reduced-density amorphous InGaZnO$_{4}$ (ρ = 5.24 g cm⁻³), O atom (bonded to 2 Ga and 1 Zn at 1.81 to 1.95 Å), defect-free, quenched sample 8 by LAK on r2SCAN geometries (remark: such values missed their lab check; a learned potential made the glass) -> ¹⁷O QCC (C_Q) 3.66 MHz